Zn₂MgS₂Te (P3m1) | PBEsol | ΔH_f: -0.83 eV per atom